Q: What does r2SCAN give for the Mg-Ir-Pd-In compound Mg₃IrPd₂In₃ (P6̄2m, #189)?
A: The ħω_p (intraband, unscreened) is 4.72 eV, the unscreened plasma energy (minimum over polarisation directions) is 4.45 eV, the energy of the lowest-lying plasmon is 12.39 eV, the negative of the ratio of the real to the imaginary part of the permittivity at 633 nm is 0.72, the solar absorptance at zero transmittance is 34 % and the luminous transmittance T_lum for a 10 nm thin film is 33 %.

Task: estimate the r2SCAN result for PdAg2Zn4 (P2/m).
Answer: ħω_p (intraband, unscreened) 7.36 eV, unscreened plasma energy (minimum over polarisation directions) 6.91 eV, energy of the lowest-lying plasmon 10.13 eV, negative of the ratio of the real to the imaginary part of the permittivity at 633 nm 1.5, solar absorptance at zero transmittance 21 % and luminous transmittance T_lum for a 10 nm thin film 31 %

Q: What does r2SCAN give for the La-Ni-Ag compound La₂NiAg₂ (C2/m, #12)?
A: The ħω_p (intraband, unscreened) is 2.85 eV, the unscreened plasma energy (minimum over polarisation directions) is 2.41 eV, the energy of the lowest-lying plasmon is 10.37 eV, the negative of the ratio of the real to the imaginary part of the permittivity at 633 nm is 0.27, the solar absorptance at zero transmittance is 41 % and the luminous transmittance T_lum for a 10 nm thin film is 31 %.

Task: estimate the r2SCAN result for the W-Fe-Pd compound WFe₄Pd (F4̄3m, #216).
Answer: ħω_p (intraband, unscreened) 3.67 eV, energy of the lowest-lying plasmon 16.29 eV, negative of the ratio of the real to the imaginary part of the permittivity at 633 nm 0.06, solar absorptance at zero transmittance 38 %, luminous transmittance T_lum for a 10 nm thin film 17 % and average interband ε₂ between 800 and 2500 nm 54

Task: estimate the r2SCAN result for PdAuBi (I4mm).
Answer: ħω_p (intraband, unscreened) 6.59 eV, unscreened plasma energy (minimum over polarisation directions) 6.19 eV, energy of the lowest-lying plasmon 13.49 eV, negative of the ratio of the real to the imaginary part of the permittivity at 633 nm 0.00, solar absorptance at zero transmittance 35 % and luminous transmittance T_lum for a 10 nm thin film 19 %

Task: estimate the r2SCAN result for the Ta-Ni-Pt compound TaNiPt₄ (Cmmm, #65).
Answer: ħω_p (intraband, unscreened) 4.73 eV, unscreened plasma energy (minimum over polarisation directions) 3.31 eV, energy of the lowest-lying plasmon 13.59 eV, negative of the ratio of the real to the imaginary part of the permittivity at 633 nm 0.16, solar absorptance at zero transmittance 37 % and luminous transmittance T_lum for a 10 nm thin film 15 %

Q: What does r2SCAN give for the iron nickel gallium nitride Fe₆NiGaN₂ (Fm3̄m, #225)?
A: The ħω_p (intraband, unscreened) is 3.12 eV, the energy of the lowest-lying plasmon is 14.22 eV, the solar absorptance at zero transmittance is 47 %, the luminous transmittance T_lum for a 10 nm thin film is 29 % and the average interband ε₂ between 800 and 2500 nm is 31.

Task: estimate the r2SCAN result for the rhodium tin antimonide Rh₂SnSb (Pmn2₁, #31).
Answer: ħω_p (intraband, unscreened) 3.50 eV, unscreened plasma energy (minimum over polarisation directions) 2.40 eV, energy of the lowest-lying plasmon 17.39 eV, solar absorptance at zero transmittance 49 %, luminous transmittance T_lum for a 10 nm thin film 24 % and spectral extent of optical hyperbolicity 0.08 eV

Q: What does r2SCAN give for the bismuth palladium oxide BiPd₃O₆ (Cmmm, #65)?
A: The ħω_p (intraband, unscreened) is 2.31 eV, the unscreened plasma energy (minimum over polarisation directions) is 1.92 eV, the energy of the lowest-lying plasmon is 8.44 eV, the solar absorptance at zero transmittance is 63 %, the luminous transmittance T_lum for a 10 nm thin film is 38 % and the spectral extent of optical hyperbolicity is 0.00 eV.

Q: What does r2SCAN give for the La-Au-Zn-Al compound LaAu₄Zn₂Al (R3̄m, #166)?
A: The ħω_p (intraband, unscreened) is 5.57 eV, the unscreened plasma energy (minimum over polarisation directions) is 3.80 eV, the energy of the lowest-lying plasmon is 11.84 eV, the negative of the ratio of the real to the imaginary part of the permittivity at 633 nm is 0.49, the solar absorptance at zero transmittance is 30 % and the luminous transmittance T_lum for a 10 nm thin film is 23 %.

Q: What does r2SCAN give for the Mg-Ga-Sn compound Mg₆GaSn₂ (Immm, #71)?
A: The ħω_p (intraband, unscreened) is 3.69 eV, the unscreened plasma energy (minimum over polarisation directions) is 3.62 eV, the energy of the lowest-lying plasmon is 1.11 eV, the energy width of the transparent range above the plasmon is 0.00 eV, the solar absorptance at zero transmittance is 52 % and the luminous transmittance T_lum for a 10 nm thin film is 21 %.

Q: What does r2SCAN give for the iridium oxide IrO₂ (Pa3̄, #205)?
A: The ħω_p (intraband, unscreened) is 3.13 eV, the solar absorptance at zero transmittance is 61 %, the luminous transmittance T_lum for a 10 nm thin film is 69 % and the average interband ε₂ between 800 and 2500 nm is 17.

Task: estimate the r2SCAN result for the La-Co-Ni-Sn compound La₆CoNiSn₂ (I4/mmm, #139).
Answer: ħω_p (intraband, unscreened) 2.27 eV, unscreened plasma energy (minimum over polarisation directions) 2.04 eV, energy of the lowest-lying plasmon 11.50 eV, solar absorptance at zero transmittance 46 %, luminous transmittance T_lum for a 10 nm thin film 26 % and spectral extent of optical hyperbolicity 0.00 eV

Q: What does r2SCAN give for MgRh2B2 (Fddd)?
A: The ħω_p (intraband, unscreened) is 1.77 eV, the unscreened plasma energy (minimum over polarisation directions) is 1.03 eV, the energy of the lowest-lying plasmon is 15.26 eV, the solar absorptance at zero transmittance is 50 %, the luminous transmittance T_lum for a 10 nm thin film is 28 % and the spectral extent of optical hyperbolicity is 0.21 eV.

Q: What does r2SCAN give for the platinum boride Pt₄B (R3̄m, #166)?
A: The ħω_p (intraband, unscreened) is 5.43 eV, the unscreened plasma energy (minimum over polarisation directions) is 4.49 eV, the negative of the ratio of the real to the imaginary part of the permittivity at 633 nm is 0.78, the solar absorptance at zero transmittance is 29 %, the luminous transmittance T_lum for a 10 nm thin film is 29 % and the spectral extent of optical hyperbolicity is 0.00 eV.

Task: estimate the r2SCAN result for Fe2CoAl (Immm).
Answer: ħω_p (intraband, unscreened) 6.01 eV, unscreened plasma energy (minimum over polarisation directions) 5.62 eV, energy of the lowest-lying plasmon 17.75 eV, negative of the ratio of the real to the imaginary part of the permittivity at 633 nm 0.03, solar absorptance at zero transmittance 39 % and luminous transmittance T_lum for a 10 nm thin film 28 %

Task: estimate the r2SCAN result for the silver palladium oxide AgPd₃O₆ (Cmmm, #65).
Answer: ħω_p (intraband, unscreened) 1.85 eV, unscreened plasma energy (minimum over polarisation directions) 1.49 eV, energy of the lowest-lying plasmon 8.37 eV, solar absorptance at zero transmittance 57 %, luminous transmittance T_lum for a 10 nm thin film 29 % and spectral extent of optical hyperbolicity 0.06 eV

Task: estimate the r2SCAN result for the barium zinc indium germanide Ba₂Zn₃InGe₄ (P4̄m2, #115).
Answer: ħω_p (intraband, unscreened) 4.62 eV, unscreened plasma energy (minimum over polarisation directions) 0.91 eV, energy of the lowest-lying plasmon 12.10 eV, solar absorptance at zero transmittance 44 %, luminous transmittance T_lum for a 10 nm thin film 19 % and spectral extent of optical hyperbolicity 0.68 eV

Task: estimate the r2SCAN result for Au₂COSc₆ (Fm3̄m, #225).
Answer: ħω_p (intraband, unscreened) 2.20 eV, energy of the lowest-lying plasmon 12.75 eV, solar absorptance at zero transmittance 56 %, luminous transmittance T_lum for a 10 nm thin film 30 % and average interband ε₂ between 800 and 2500 nm 17

Task: estimate the r2SCAN result for Nb2GaC (R3m).
Answer: ħω_p (intraband, unscreened) 4.69 eV, unscreened plasma energy (minimum over polarisation directions) 2.35 eV, energy of the lowest-lying plasmon 19.55 eV, solar absorptance at zero transmittance 47 %, luminous transmittance T_lum for a 10 nm thin film 23 % and spectral extent of optical hyperbolicity 0.00 eV

Task: estimate the r2SCAN result for Ba3Cu2Ga3 (C2/m).
Answer: ħω_p (intraband, unscreened) 3.03 eV, unscreened plasma energy (minimum over polarisation directions) 2.24 eV, energy of the lowest-lying plasmon 9.63 eV, negative of the ratio of the real to the imaginary part of the permittivity at 633 nm 0.41, solar absorptance at zero transmittance 41 % and luminous transmittance T_lum for a 10 nm thin film 37 %

Q: What does r2SCAN give for the Sr-Ni-Sn compound SrNiSn₂ (R3̄m, #166)?
A: The ħω_p (intraband, unscreened) is 4.42 eV, the unscreened plasma energy (minimum over polarisation directions) is 3.34 eV, the energy of the lowest-lying plasmon is 12.44 eV, the solar absorptance at zero transmittance is 52 %, the luminous transmittance T_lum for a 10 nm thin film is 42 % and the spectral extent of optical hyperbolicity is 0.00 eV.

Task: estimate the r2SCAN result for V5Fe3 (P4/mmm).
Answer: ħω_p (intraband, unscreened) 3.71 eV, unscreened plasma energy (minimum over polarisation directions) 2.42 eV, energy of the lowest-lying plasmon 15.85 eV, solar absorptance at zero transmittance 39 %, luminous transmittance T_lum for a 10 nm thin film 18 % and spectral extent of optical hyperbolicity 0.00 eV

Task: estimate the r2SCAN result for the K-Na compound KNa₂ (P6₃/mmc, #194).
Answer: ħω_p (intraband, unscreened) 4.01 eV, energy of the lowest-lying plasmon 4.96 eV, negative of the ratio of the real to the imaginary part of the permittivity at 633 nm 7.6, solar absorptance at zero transmittance 9 %, luminous transmittance T_lum for a 10 nm thin film 86 % and spectral extent of optical hyperbolicity 0.00 eV

Task: estimate the r2SCAN result for CF₂La₄N (P2/m, #10).
Answer: ħω_p (intraband, unscreened) 4.02 eV, unscreened plasma energy (minimum over polarisation directions) 2.97 eV, energy of the lowest-lying plasmon 11.54 eV, negative of the ratio of the real to the imaginary part of the permittivity at 633 nm 0.27, solar absorptance at zero transmittance 48 % and luminous transmittance T_lum for a 10 nm thin film 70 %

Task: estimate the r2SCAN result for the Ta-Rh-Pt compound Ta₅RhPt₄ (P4/mmm, #123).
Answer: ħω_p (intraband, unscreened) 6.12 eV, unscreened plasma energy (minimum over polarisation directions) 5.16 eV, energy of the lowest-lying plasmon 14.38 eV, negative of the ratio of the real to the imaginary part of the permittivity at 633 nm 0.11, solar absorptance at zero transmittance 37 % and luminous transmittance T_lum for a 10 nm thin film 16 %

Q: What does r2SCAN give for the iridium iron silicide Ir₂FeSi (P4/mmm, #123)?
A: The ħω_p (intraband, unscreened) is 4.98 eV, the unscreened plasma energy (minimum over polarisation directions) is 2.07 eV, the solar absorptance at zero transmittance is 42 %, the luminous transmittance T_lum for a 10 nm thin film is 24 %, the spectral extent of optical hyperbolicity is 0.41 eV and the average interband ε₂ between 800 and 2500 nm is 33.

Task: estimate the r2SCAN result for TiCuZnGa (Pmmm).
Answer: ħω_p (intraband, unscreened) 3.53 eV, unscreened plasma energy (minimum over polarisation directions) 3.36 eV, energy of the lowest-lying plasmon 14.78 eV, solar absorptance at zero transmittance 46 %, luminous transmittance T_lum for a 10 nm thin film 36 % and spectral extent of optical hyperbolicity 0.00 eV

Q: What does r2SCAN give for the La-Zn-Al compound La₃Zn₃Al₈ (Immm, #71)?
A: The ħω_p (intraband, unscreened) is 3.49 eV, the unscreened plasma energy (minimum over polarisation directions) is 3.16 eV, the energy of the lowest-lying plasmon is 13.50 eV, the negative of the ratio of the real to the imaginary part of the permittivity at 633 nm is 0.10, the solar absorptance at zero transmittance is 36 % and the luminous transmittance T_lum for a 10 nm thin film is 15 %.

Q: What does r2SCAN give for the Ti-V-Al compound Ti₂V₂Al (I4/mmm, #139)?
A: The ħω_p (intraband, unscreened) is 3.18 eV, the energy of the lowest-lying plasmon is 16.82 eV, the solar absorptance at zero transmittance is 43 %, the luminous transmittance T_lum for a 10 nm thin film is 18 % and the average interband ε₂ between 800 and 2500 nm is 34.

Task: estimate the r2SCAN result for the La-Mg-Sn compound LaMg₆Sn₆ (Immm, #71).
Answer: ħω_p (intraband, unscreened) 3.44 eV, unscreened plasma energy (minimum over polarisation directions) 2.81 eV, energy of the lowest-lying plasmon 12.87 eV, negative of the ratio of the real to the imaginary part of the permittivity at 633 nm 0.15, solar absorptance at zero transmittance 35 % and luminous transmittance T_lum for a 10 nm thin film 16 %

Q: What does r2SCAN give for the yttrium boride Y₂B₅ (C2/c, #15)?
A: The ħω_p (intraband, unscreened) is 2.05 eV, the unscreened plasma energy (minimum over polarisation directions) is 1.91 eV, the energy of the lowest-lying plasmon is 17.87 eV, the solar absorptance at zero transmittance is 52 %, the luminous transmittance T_lum for a 10 nm thin film is 32 % and the spectral extent of optical hyperbolicity is 0.00 eV.